compound, space group, system, functional, result, measured
Ti3SnN2, P63/mmc, "neutral N vacancy, N-rich", r2SCAN, ΔEf 3.2 eV, -
ThFe2SiC, Cmcm, -, r2SCAN, bulk modulus K 144 GPa, -
calciotantite (CaTa4O11), -, -, r2SCAN, electron polaron level depth (E_CBM − ε_pol) 0.85 eV; EST (electron) 0.26 eV; energy level below the CBM of an electron self-trapped on Ta 0.85 eV, -
CuTaO3, R-3, -, r2SCAN+U, crystal density 8.27 g/cc; formation energy with respect to competing phases 102 meV atom⁻¹, -
Zr3NbC4, C2/m, -, r2SCAN, volume per atom 13 Å³/atom, -
Ba2Ni2CuN2, Cmce, -, r2SCAN, bulk modulus K 78 GPa, -
Mg3ZnS4, Pm-3m, -, r2SCAN, E_f -1.4 eV per atom, -
La12Ni23Rh36Be, P-6m2, -, PBEsol, crystal density 9.93 g/cc; formation energy with respect to competing phases 16 meV atom⁻¹; Fermi-level density of states 0.98 per eV per atom, -
La2Rh2Cd, P4/mbm, -, LDA, crystal density 9.12 g/cc; formation energy with respect to competing phases 47 meV atom⁻¹; Fermi-level density of states 0.71 per eV per atom, -
MnAs2O6, P-31m, -, r2SCAN+U, net spin moment 0.0 μB/atom, -
Ta2WRe, Fm-3m, -, revTPSS, net spin moment 0.0 μB/atom, -
Hg8Cd3VTe12, P1, -, r2SCAN+rVV10, crystal density 7.11 g/cc; formation energy with respect to competing phases 48 meV atom⁻¹; cohesive energy of the solid 2.12 eV per atom, -
Rb2Ti6O13, C2/m, -, r2SCAN, crystal density 4.05 g/cc; formation energy with respect to competing phases -15 meV atom⁻¹; cohesive energy of the solid 6.35 eV per atom, -
ZnTe, P6222, -, G0W0 with spin-orbit coupling, calculated VBM–CBM gap 1.4 eV, ZnTe (F-43m): band gap 2.3 eV (bulk)
spinel ZnGa2O4, Fd-3m, -, HSE06, "calculated smallest direct band-gap energy Eg,dir 4.63 eV", -
BiPtS, P213, neutral Pt vacancy, r2SCAN, net moment change per monovacancy (ΔM_vac) 0.00 Bohr magnetons, -